Simulation summary

An interstitial H atom in cubic SrTiO3 was studied in DD-RSH-CAM (remark: a lower state may be missing; this method missed its lab check on levels), where its ZPL energy for hole capture by the 0 charge state equals 3.93 eV, its dFC (hole capture, initial charge state 0) equals 0.73 eV, its avg. phonon energy (h⁺ capture at q = 0) equals 95 meV, its lower-bound Huang-Rhys factor for capture of a hole by the defect with charge 0 equals 7.8, its classical energy barrier for hole capture by multiphonon emission at charge 0 equals 3.48 eV and its vertical emission energy for radiative hole capture by the 0 state equals 3.20 eV. Within r2SCAN+rVV10, the reaction Ru(chd)(CO)3 → Ru(chd)(CO)2* + CO (Ru(chd)(CO)3 = tricarbonyl(1,3-cyclohexadiene)ruthenium) on methylated a-SiO2 (SiOCH model) with 2.8 Si-CH3 and 1.4 OH per nm² (surface cell area 1.45 nm²) (remark: one patch of a glass that a learned potential made; the slab may have a lower form) is found to have an atoms-in-molecules (AIM) charge of the reacting O atom at the transition state of -1.46 e, an atoms-in-molecules (AIM) charge of the reacting Ru atom at the transition state of 0.82 e and an atoms-in-molecules (AIM) charge of the reacting C atom at the transition state of 1.03 e. B interstitial migration in Rh (path: the lowest for long-range travel) was studied in RPBE (remark: the same calculation in PBEsol missed its lab check), where its minimum eigenvalue of ΔPij = Pij(saddle) − ⟨Pij(ground state)⟩, averaged over orientations, P being the elastic dipole tensor (positive for expansion) equals -0.4 eV, its intermediate principal component of the activation elastic dipole, saddle point minus orientation-averaged ground state (positive if it expands the crystal) equals 8.0 eV and its ΔP_max, largest principal elastic dipole of the transition state after subtracting the orientation-averaged ground-state dipole (positive for dilatation of the crystal) equals 8.0 eV. 4-methylamino-3-penten-2-one adsorbed on hydroxylated α-Al2O3(0001), with 15.3 bridging OH per nm² (non-dissociative adsorption, θ = 0.73 nm⁻²) was studied in HSE06-D3//r2SCAN+rVV10 (remark: not checked against measurements), where its binding energy to the surface (negative if bound) equals -1.06 eV. Within r2SCAN+rVV10, a freestanding (100)-oriented monoclinic Hf0.5Zr0.5O2 (P21/c) thin film with a thickness of 6 cation layers (alternating Hf and Zr planes, 1 H2O adsorbed per 27 Å² cell on each surface) (remark: not checked against measurements) is found to have an average metal–OH bond length of surface μ_2-OH of 2.11 Å and a ⟨q_Bader⟩ of μ_2-OH at the surface of -0.66 e. Butanethiol adsorbed on fluorine-terminated TiN(111) with fluorine on every site that the next nitrogen layer would occupy (0.93 nm² supercell, gas pressure 10 Pa) was studied in transition-state theory on optB88-vdW//r2SCAN+rVV10 (remark: not checked against measurements), where its log10 of the fractional coverage of physisorbed or chemisorbed intact molecules in equilibrium with the gas at 250 °C, not counting reactions equals -7.9. dissociative electron ionisation of an isolated CrCl4 molecule giving neutral CrCl3, Cl⁺ and 2 outgoing electrons was studied in CCSD(T)//ωB97X-D3(BJ) (remark: not checked against measurements; some of this molecule's thresholds have a large triples correction), where its thermodynamic threshold (T = 0 K) equals 15.47 eV. Sb-site Sn at the (111) ISF in InSb [No. 216] (q = -1) was studied in r2SCAN (VASP) (remark: not checked against measurements; uncertain by about 0.005 eV from the potential step across the fault), where its dopant segregation energy at the site closest to the fault plane, taken from the side of the polar fault with the lower dopant energy, negative values meaning segregation is favored equals 0.019 eV and its dopant segregation energy at the most favorable site near the fault, taken from the side of the polar fault with the lower dopant energy, negative values meaning segregation is favored equals 0.003 eV. a short-circuited ZrB2(0001)/Al0.75Sc0.25N(0001)/ZrB2(0001) capacitor with a wurtzite film and B-terminated electrodes (film thickness: 8 cation planes, alloy order: zigzag minority-cation chains, electrodes: AlB2-type ZrB2 strained to the film, interfaces: abrupt, single domain) was studied in RPBE on r2SCAN+rVV10 geometries (remark: the same calculation in r2SCAN+rVV10 missed its lab check; includes any change in the interface's bonding), where its Φn(P away from electrode) − Φn(P toward electrode) equals -1.12 eV. The reaction HfCp2Me2 → C12H15Hf* + H* (by C-H scission; HfCp2Me2 = bis(cyclopentadienyl)dimethylhafnium) at a full inhibitor layer of pyridine (bound by pyridine → pyridine*; 2.5 per nm²) on clean (0001) surface of ruthenium (surface cell area 1.57 nm²) was studied in r2SCAN+rVV10 (remark: the inhibitors move aside, over an unknown barrier), where its atoms-in-molecules (AIM) charge of the reacting Ru atom at the transition state equals 0.14 e, its atoms-in-molecules (AIM) charge of the reacting C atom at the transition state equals -0.70 e and its atoms-in-molecules (AIM) charge of the reacting H atom at the transition state equals -0.10 e. Within scalar-relativistic r2SCAN, an isolated neutral V–Cu atom pair (lowest electronic state found, interaction energy divided by the bare nuclear Coulomb repulsion) (remark: not checked against measurements) is found to have a Coulomb screening function at an internuclear distance of 0.5 Å of 0.0589, a Coulomb screening function at an internuclear distance of 0.6 Å of 0.0365 and a Coulomb screening function at an internuclear distance of 0.7 Å of 0.0237. An O atom (bonded to 2 In and 1 Zn; 2.16 Å from the defect) at interstitial H (charge +1; as a hydroxyl; nearest metals Ga at 2.4 Å, In at 2.7 Å, Zn at 2.9 Å, In at 2.9 Å and Zn at 3.2 Å) in low-density non-crystalline InGaZnO4 (mass density 4.75 g/cm³) was studied in HSE06 on r2SCAN geometries (remark: such values missed their lab check; a learned potential made the glass), where its ¹⁷O quadrupolar coupling constant C_Q equals -3.62 MHz. gaseous Sn(OMe)4 was studied in PBE0-D3(BJ), where its d(Sn-O), centre to ligand equals 1.945 Å, its q_IAO of the central Sn equals 1.86 e and its net atomic charge of the central tin atom by Bader partitioning equals 2.47 e. Within HSE06 on r2SCAN geometries, an O atom (bonded to 3 Zn; to 1 In and 3 Zn without the defect; 2.39 Å from the defect) at interstitial H (charge -1; as a hydroxyl; nearest metals In at 2.4 Å, Zn at 2.5 Å, In at 2.6 Å, Zn at 2.6 Å and Ga at 3.5 Å) in amorphous mixed oxide of indium, gallium and zinc in the atomic proportions 1:1:4 (remark: such values missed their lab check; a learned potential made the glass; it may ionize in a larger cell; metals trap two of the electrons, and in HSE06 such forms are almost never as stable as charge +1; the sign means little, as η is near 1) is found to have a ¹⁷O quadrupolar coupling constant C_Q of 2.39 MHz. interstitial Cl in amorphous In-Ga-Zn oxide (In:Ga:Zn = 10:1:1) (at a site where it rests at charge -1 as a chloride ion, with Cl bonded to Zn at 2.37 Å, In at 2.72 Å, Fermi level at the conduction band minimum, against ½Cl2) was studied in DD-PBE0 (remark: a learned potential made the glass; not checked against measurements; one site in one model), where its energy of formation for charge state -1 equals -1.53 eV. Within ωB97M-V without VV10//ωB97X-D3(BJ), gaseous IrF3(OH) (name: trifluoro(hydroxo)iridium) (remark: not checked against measurements) is found to have a mean static electronic polarizability volume α′ of 7.11 Å^3. Within harmonic transition-state theory on rev-vdW-DF2, SiHN(C(CH3)(NCH(CH3)2))(CH(CH3)2)* → iPr-amd* + SiH* on the Si-terminated CoSi2(111) surface (iPr-amd: N,N'-diisopropylacetamidinate) (remark: this method missed its lab check on barriers) is found to have a log10(kf/s⁻¹) at 200 °C of 2.2, a log10(kf/s⁻¹) at 300 °C of 4.1, a log10(kf/s⁻¹) at 400 °C of 5.5 and a log10 kb (s⁻¹ per site, unit coverages) at 300 °C of 3.9. Within rev-vdW-DF2, *MoO(NH)Cl4 → *MoOCl4 + *NH on β-Mo2N(001) (Mo/N-terminated) (remark: this method missed its lab check) is found to have an activation energy from the adsorbed reactant of 0.49 eV. Within RPBE + transition-state theory with r2SCAN vibrations, Al3V [No. 139] (off-stoichiometric, +0.2 at.% V, Strukturbericht D0_22) (remark: the same calculation in r2SCAN missed its lab check on diffusion in compounds; a lower path may exist) is found to have an Arrhenius activation energy of the c-axis mass-transport diffusion coefficient of Al (not the tracer coefficient) at 300 °C of 2.41 eV, a lg D of Al parallel to c at 100 °C, mass-transport diffusivity rather than tracer diffusivity, D in cm² s⁻¹ of -33.9, a lg D of Al parallel to c at 300 °C, mass-transport diffusivity rather than tracer diffusivity, D in cm² s⁻¹ of -22.6 and a lg D of Al parallel to c at 400 °C, mass-transport diffusivity rather than tracer diffusivity, D in cm² s⁻¹ of -19.5. Within r2SCAN + spin-orbit coupling, TiRh3 [No. 221] (r2SCAN-optimized geometry) is found to have a ρ₀ × λ, isotropic constant electron mean free path of 7.16 ×10⁻¹⁶ Ω m². Helium trapped by the aluminum vacancy in RuAl [No. 221] (He coordinated by 7 Al and 7 Ru, one Ru displaced from its lattice site onto the Al sublattice) was studied in RPBE on rescaled r2SCAN geometries (remark: not checked against measurements; the lone vacancy reconstructs, with one Ru atom moved from its own site to a site of Al), where its ZPE-uncorrected E_bind(He_i–vacancy) with attraction taken as positive equals 2.99 eV and its He–vacancy binding energy (relative to interstitial He, positive for attraction, with r2SCAN ZPE correction) equals 3.01 eV. Within one-shot HSE06 on r2SCAN+rVV10 orbitals and geometries, a free-standing (210) film of 9 cation layers cut from rock salt (Fm-3m) MgO (bare) (remark: not checked against measurements) is found to have a γ_surf (mean of both faces) of 1.74 J/m2 and an energy relative to the bulk rock salt (Fm-3m) phase of 472.3 meV per cation. A C atom (bonded to 3 H and N; one of 3 alike) of intact adsorbed Hf(NEtMe)4 on hydroxylated monoclinic HfO2(-111), with 2.3 terminal OH and 2.3 bridging OH per nm² (coverage 0.76 per nm²) was studied in HSE06 ΔSCF on r2SCAN+rVV10 geometries (remark: its lab check passed, but had no case like this), where its EB(C 1s) (adsorbate-free surface E_vac = 0, calibrated to one experimental line) equals 290.24 eV. Within DD-PBE0 + transition-state theory with r2SCAN prefactors, interstitial H in amorphous In-Ga-Zn oxide (In:Ga:Zn = 1:1:2) (mean over sites) (remark: a learned potential made the glass; not checked against measurements; only 11 of 32 sites gave a value; in r2SCAN it would probably ionise first at some sites; a larger cell would probably lower r2SCAN's barrier at most sites) is found to have a log10 of the hop rate (s⁻¹) for the lowest-barrier jump of metal-bound H to form a hydroxyl, charge state -1, 100 °C of -3.2, a log10 of the hop rate (s⁻¹) for the lowest-barrier jump of metal-bound H to form a hydroxyl, charge state -1, 250 °C of 1.5 and a log10 of the hop rate (s⁻¹) for the lowest-barrier jump of metal-bound H to form a hydroxyl, charge state -1, 400 °C of 4.2. Within r2SCAN+rVV10, pyridine adsorbed on bare GaN(10-10) (non-dissociative adsorption, θ = 1.01 nm⁻²) is found to have a slab deformation energy of 0.21 eV, an E(adsorbate in adsorbed geometry) − E(relaxed free adsorbate) of 0.05 eV, a ΔE_int of the deformed adsorbate and slab of -1.96 eV and an Ec^nl contribution to E_ads of -0.29 eV. Within HSE06-D3(BJ) on r2SCAN+rVV10 geometries, a 3-layer stack of GaS in AbbA BccB AbbA stacking (sites lettered from the bottom, anions in capitals) (remark: not checked against measurements) is found to have a ΔV (top vacuum − bottom vacuum) of 0.0 mV and a 2D sheet polarization normal to the plane (positive toward the top) of 0.000 pC/m. SiH4 on the Si-terminated (111) surface of NiSi2 was studied in RPBE//rev-vdW-DF2 (remark: the same calculation in rev-vdW-DF2 missed its lab check), where its ΔE_ads (negative for stable adsorption) equals 0.09 eV. Within RPBE//r2SCAN+rVV10, the reaction N(g) → N(surface) on initially bare Al(110), after adsorbing 1.1 N per nm² (0.90 nm² cell) (remark: r2SCAN+rVV10 missed its lab check) is found to have a mean energy of reaction for building up this coverage from zero of -5.75 eV. the gas-phase reaction SiH3(OMe) → SiH4 + HCHO was studied in r2SCAN-D4//PBE0-D3(BJ) (remark: not checked against measurements), where its reaction enthalpy at 298 K equals 173.1 kJ/mol. gaseous BF2(NH2) (name: aminodifluoroborane) was studied in ωB97M-V without VV10//ωB97X-D3(BJ), where its dipole moment equals 2.68 D. Within r2SCAN-D4//ωB97X-D3(BJ), gas-phase negative ion formation via e⁻ + SiH2Cl → SiHCl + H⁻ (remark: not checked against measurements) is found to have a thermodynamic threshold (T = 0 K) of 2.07 eV. the SiH3SiH2/Mo(111) adsorption system was studied in rev-vdW-DF2 (remark: this method missed its lab check; some starts fell apart, so it may be short-lived), where its ΔEf [SiH4(g)/H2(g) reference] equals -2.92 eV.